First-principles data

Fe₄BaSb₁₂ (Im3̄); HSE06; near-Fermi-level density of states (DOS, window half-width ≈ 0.4 eV): 0.287 states/eV per atom; DOS spin polarization near EF: 33.86 %; largest on-site spin moment: 2.184 μ_B
MgZn7SSe7 (Cm), Cu substituting for Zn (site 5 of 5), 14.3% Cu; LDA (remark: doubtful); total spin moment per cell: 0.296 μ_B; largest on-site spin moment: 0.084 μ_B
Sn₂GaLa₆, (101̄0) surface slab, slab thickness of about 7 Å, surface indexed in the ordered cell; LDA; near-Fermi-level density of states (DOS, window half-width ≈ 0.2 eV): 1.390 states/eV per atom
iron dititanate (P1̄), F dopant on an O site (F_O) (next to 2 Fe and 2 Ti), on 1 of 20 sublattice sites; CAM-B3LYP; calculated E_LUMO − E_HOMO: 3.819 eV; total spin moment per cell: 1 μ_B; largest on-site spin moment: 3.539 μ_B
Cr₂NbSe₆ (C2/m), neutral Se-site vacancy (V_Se) (next to 3 Cr), supercell size: 27 atoms; PBEsol+DMFT; highest long-lived on-site d-electron moment in the paramagnetic (PM) phase: 2.981 μ_B; max. instantaneous d moment: 3.258 μ_B
PdMgSrSi₂ (I4̄m2), (100) slab, 4.2 Å thick; HSE06 (remark: doubtful: it includes the strain energy of another functional's geometry); surface energy σ: 0.93 J m⁻²
FeSi-type ruthenium monosilicide (P2₁3), Se dopant on a Ru site (Se_Ru), on 1 of 16 sublattice sites; PET-OMat-S (machine-learned potential); ΔE_sub: 3.29 eV
FeCoSn4 (I422); r2SCAN; calculated bandgap: 0.00 eV
Au₄RuSc₅ (P4/mmm), Lu dopant on a Sc site (Lu_Sc) (site 1 of 3), x_Lu = 5%; SOGGA (remark: doubtful: the k-mesh, or the interpolation on it, may be too coarse); near-Fermi-level density of states (DOS, window half-width ≈ 0.4 eV): 0.720 states/eV per atom
Nb₂ZrC₂ (Immm); r2SCAN; E_form: -0.79 eV atom⁻¹
BaAu3Ge (I4mm), (100) surface, 4.7 Å film; PBEsol; electron work function: 3.48 eV
W₂Ti₂C₃ (R3m), Hf dopant on a Ti site (Hf_Ti) (3-fold site), on 1 of 8 sublattice sites; HSE06; ΔE_sub: 0.33 eV
Zn₄YMg₈ (I4/mmm), Li dopant on a Mg site (Li_Mg) (14-fold site), on 1 of 32 sublattice sites; r2SCAN; a: 9.730 Å; c-axis lattice parameter: 5.404 Å; mean dopant–neighbour distance over the 14 closest atoms: 3.133 Å; change in average atomic volume: -0.308 %
sudovikovite (platinum diselenide), Lu dopant on a Pt site (Lu_Pt), on 1 of 9 sublattice sites; vdW-DF-cx; ΔE_sub: -2.72 eV
ZnPSeS2 (C2/m); PET-OMAD-S+D3(BJ) (machine-learned potential); E_form: -0.44 eV atom⁻¹
Mo₈NbTa₂ (C2/m), (001) slab, 20.5 Å thick; HSE06 (remark: doubtful: it includes the strain energy of another functional's geometry); surface energy σ: 3.55 J m⁻²